First-principles data

| crystal | space group | case | functional | remark | top optical phonon [cm⁻¹] |
|---|---|---|---|---|---|
| WAg | Pm-3m | at 6 GPa | r2SCAN | without LO-TO splitting | 169 |